DFT results

| crystal | space group | functional | result |
|---|---|---|---|
| monoclinic GaInSe₃ | Cc | HSEsol | maximum zone-centre phonon frequency ω_max of the modelled cell 286.8 cm⁻¹ |
| SnSeS | P2/m | rVV10 | maximum zone-centre phonon frequency ω_max of the modelled cell 285.8 cm⁻¹; SnSe₂–SnS₂ mixing energy (R3̄m endmembers as reference) 6.455 meV per atom |
| orthorhombic CuPt₂La | Cmmm | PET-OMat-S (machine-learned potential) | maximum zone-centre phonon frequency ω_max of the modelled cell 169.3 cm⁻¹ |
| tetragonal Bi₃In₈P₅ | I4̄m2 | r2SCAN | maximum zone-centre phonon frequency ω_max of the modelled cell 288.7 cm⁻¹; InP–InBi mixing energy (F4̄3m endmembers as reference) 88.62 meV per atom |
| KTlPdClBr3 | Pm | r2SCAN | maximum zone-centre phonon frequency ω_max of the modelled cell 293.1 cm⁻¹; Tl₂PdClBr₃–K₂PdClBr₃ mixing energy (Amm2 endmembers as reference) 0.856 meV per atom |
| Rb2Po | I4/mmm | r²SCAN+D3(BJ)-ATM | maximum zone-centre phonon frequency ω_max of the modelled cell 87.12 cm⁻¹ |
| Ga2CO | P-4m2 | PBEsol | maximum zone-centre phonon frequency ω_max of the modelled cell 748.9 cm⁻¹ |
| trigonal CdSe | P3₂21 | rVV10 | maximum zone-centre phonon frequency ω_max of the modelled cell 190.9 cm⁻¹ |